Calculated properties

Compound, System, Theory, Remark, Result
gaseous Ge(MeCp)2, name: bis(methylcyclopentadienyl)germanium, G0W0@ωB97X-D3(BJ)//ωB97X-D3(BJ), not checked against measurements, "binding energy of the occupied level numbered 15 from the HOMO, degenerate sets counted once 21.1 eV; binding energy of the occupied level numbered 16 from the HOMO, degenerate sets counted once 22.1 eV; binding energy of the occupied level numbered 17 from the HOMO, degenerate sets counted once 23.7 eV; binding energy of the occupied level numbered 18 from the HOMO, degenerate sets counted once 26.6 eV"
gaseous cyclohexanone, -, G0W0@ωB97X-D3(BJ)//ωB97X-D3(BJ), not checked against measurements, "binding energy of the occupied level numbered 15 from the HOMO, degenerate sets counted once 20.8 eV; binding energy of the occupied level numbered 16 from the HOMO, degenerate sets counted once 23.4 eV; binding energy of the occupied level numbered 17 from the HOMO, degenerate sets counted once 24.3 eV; binding energy of the occupied level numbered 18 from the HOMO, degenerate sets counted once 26.4 eV; binding energy of the occupied level numbered 19 from the HOMO, degenerate sets counted once 31.8 eV"